First-principles data

formula  system  functional  remark  result
aqueous conversion of [Sn(NH2OH)2(H2O)2]²⁺ (distorted seesaw, singlet, ligand bound by 2 O on N, protonated at amine N ×2) to [Sn(NH2OH)2(H2O)]²⁺ (trigonal pyramidal, singlet, ligand bound by 2 O on N, protonated at amine N ×2)  balanced by liquid water; ligand, in any protonation state: hydroxylamine  LC-ωPBE-D3(BJ)/SMD//B3LYP-D4 with no outer waters  not checked against measurements  standard free energy change ΔG° at 25 °C 0.0 kJ/mol
orthorhombic Hf0.5Zr0.5O2(100) on amorphous SiO2  Zr atom (bonded to 6 O at 1.99 to 2.47 Å; 2.3 Å from the defect's centre; 1.5 Å into the orthorhombic Hf0.5Zr0.5O2 from the interface) at an O vacancy (charge +2; 0.4 Å into the orthorhombic Hf0.5Zr0.5O2 from the interface) in a stack  r2SCAN ΔSCF on HSE06 geometries  atoms' shifts narrowly missed their lab check; one small model of the interface; the alloy is an ordered stand-in  Zr 3d BE shift with respect to the mean line of pristine o-Hf0.5Zr0.5O2 0.86 eV